r2SCAN meta-GGA predicts that an O atom (bonded to 1 In, 2 Ga and 1 Zn; 3.58 Å from the defect) at an O vacancy (charge 0; the missing O was bonded to 2 Ga and 1 Zn; nearest metals Zn at 1.4 Å, Ga at 1.6 Å, Ga at 2.6 Å, Ga at 3.2 Å and Zn at 3.5 Å) in amorphous InGaZnO4 (cooled at 3 K/ps) (remark: not checked against measurements; a learned potential made the glass; with the core hole its sign may differ) has an O 1s BE shift (initial state only) vs. mean O BE of the defect-free film of 0.20 eV and an O 1s binding energy shift in the initial-state approximation, relative to the same atom without the defect of 0.21 eV.